CoRuSn2 (space group P21), +0.5% biaxial strain in the (010) plane
functional: DFT (PBE)
largest local magnetic moment (spin contribution): 0.957 Bohr magnetons
energy relative to the unstrained structure: 0.544 meV/atom
mean in-plane stress (negative in compression): 1.086 GPa